r²SCAN gives monoclinic MgPb2SnTe3S (Pm) (remark: doubtful: the cell and its end members may not have kept one structure) a MgPb2SnTe4–MgPb2SnS4 mixing energy (P2/m endmembers as reference) of 9.888 meV per atom.